DFT results

Q: What does PBEsol give for CuLaNiY (F4̄3m) (remark: without LO-TO splitting)?
A: The highest phonon wavenumber at q = 0 (without LO–TO splitting) is 135 cm⁻¹.

Task: estimate the PBEsol result for AuNb₅Pd₄ (P4/mmm) (remark: without LO-TO splitting).
Answer: highest phonon wavenumber at q = 0 (without LO–TO splitting) 213 cm⁻¹

Task: estimate the PBEsol result for In₃LaY₂ (P4/mmm) (remark: without LO-TO splitting).
Answer: highest phonon wavenumber at q = 0 (without LO–TO splitting) 150 cm⁻¹

Q: What does EAM (force field) give for AgCoZr₄ (P4/mmm) (remark: without LO-TO splitting)?
A: The highest phonon wavenumber at q = 0 (without LO–TO splitting) is 213 cm⁻¹.

Q: What does SevenNet-0 (machine-learned potential) give for As₄CaCu₈ (I4/m) (remark: without LO-TO splitting)?
A: The highest phonon wavenumber at q = 0 (without LO–TO splitting) is 223 cm⁻¹.

Q: What does PBEsol give for CaMg₂S₃ (P3̄m1) (remark: without LO-TO splitting)?
A: The highest phonon wavenumber at q = 0 (without LO–TO splitting) is 365 cm⁻¹.

Task: estimate the MACE-MPA-0 (machine-learned potential) result for Sc4SiTe3 (I4/mmm) (remark: without LO-TO splitting).
Answer: highest phonon wavenumber at q = 0 (without LO–TO splitting) 344 cm⁻¹

Task: estimate the PBEsol result for CoSiY (P4/nmm) (remark: without LO-TO splitting).
Answer: highest phonon wavenumber at q = 0 (without LO–TO splitting) 367 cm⁻¹